First-principles data

[r²SCAN+rVV10] hydroxylated rutile SnO2(110), with 4.7 terminal OH and 4.7 bridging OH per nm², etch step *Sn + *OH + HBr(g) → *Sn-Br + H2O(g) (HBr turning OH into H2O), 1.29 nm² cell (remark: sensitive to the slab's thickness): product Sn-Br bond length (new bond) = 2.59 Å